Simulation summary

When a (001) film of TiIn (~10 Å thick ({10-10} of the parent hexagonal lattice)) is calculated with PBEsol (remark: doubtful: the cells may be in different spin or electronic states, so their differences needn't come from the stated change), the near-Fermi-level density of states (DOS, window half-width ≈ 0.2 eV) is 1.498 states/eV per atom.
We ran HSE12s on ZrNbN in P4/nmm and found that its near-Fermi-level density of states (DOS, window half-width ≈ 0.2 eV) is 0.380 states/eV per atom.
When the (100) surface of IrPdZnSn in I-4m2 (8.3 Å film) is calculated with LDA (remark: doubtful), the near-Fermi-level density of states (DOS, window half-width ≈ 0.2 eV) is 0.463 states/eV per atom.
When Y5CS5(100) surface in C2/m, No. 12 (11.5 Å thin film) is calculated with r2SCAN, the near-Fermi-level density of states (DOS, window half-width ≈ 0.2 eV) is 0.213 states/eV per atom.
We ran HSE06 on D019 MoIr3(0001) surface (4.4 Å thin film) and found that its near-Fermi-level density of states (DOS, window half-width ≈ 0.2 eV) is 0.717 states/eV per atom.
We ran PBEsol on PdNi2Sn4(10-11) surface in R-3m, No. 166 (10.6 Å thin film) and found that its near-Fermi-level density of states (DOS, window half-width ≈ 0.2 eV) is 0.501 states/eV per atom.
When Pt2Zn4AlSi(11-20) surface in P-6m2, No. 187 (8.4 Å thin film) is calculated with HSE06, the near-Fermi-level density of states (DOS, window half-width ≈ 0.2 eV) is 0.176 states/eV per atom.
We ran LDA on MgIr4(110) surface in I4/m, No. 87 (4.3 Å thin film) and found that its near-Fermi-level density of states (DOS, window half-width ≈ 0.2 eV) is 1.022 states/eV per atom.
When Sr3Bi2O(110) surface in Cmcm, No. 63 (7.5 Å thin film) is calculated with r2SCAN+D3(BJ) (remark: doubtful), the near-Fermi-level density of states (DOS, window half-width ≈ 0.2 eV) is 0.262 states/eV per atom.
When LaAu2Zn2(100) surface in I4/mmm, No. 139 (6.1 Å thin film) is calculated with r2SCAN+SOC, the near-Fermi-level density of states (DOS, window half-width ≈ 0.2 eV) is 0.605 states/eV per atom.
When a (010) film of Y3Au2Zn3 (about 10 Å thick, orientation given in the ordered crystal's axes, with gadolinium in place of the outermost yttrium) is calculated with r2SCAN, the near-Fermi-level density of states (DOS, window half-width ≈ 0.2 eV) is 0.706 states/eV per atom, the electron spin polarization in an energy window around E_F is 5.63 % and the largest atomic spin magnetic moment is 6.963 μB.
When Nb2TiC3(010) surface in C2/m, No. 12 (4.7 Å thin film) is calculated with WC, the near-Fermi-level density of states (DOS, window half-width ≈ 0.2 eV) is 0.552 states/eV per atom.
When TaV3Ga2C2(11-20) surface in P3m1, No. 156 (7.4 Å thin film) is calculated with vdW-DF2, the near-Fermi-level density of states (DOS, window half-width ≈ 0.2 eV) is 0.754 states/eV per atom.
We ran PBEsol on a (110) film of VIr8 (thickness ≈ 11 Å, indexed as {100} in the underlying cubic cell, Cu substituted for the outermost Ir) (remark: doubtful) and found that its near-Fermi-level density of states (DOS, window half-width ≈ 0.2 eV) is 0.848 states/eV per atom.
When IrPt(001) surface in I4_1/amd, No. 141 (7.8 Å thin film) is calculated with PBEsol (remark: doubtful), the near-Fermi-level density of states (DOS, window half-width ≈ 0.2 eV) is 1.251 states/eV per atom.
We ran r2SCAN on HfZr5In6(001) surface in Immm, No. 71 (6.6 Å thin film) and found that its near-Fermi-level density of states (DOS, window half-width ≈ 0.2 eV) is 1.129 states/eV per atom.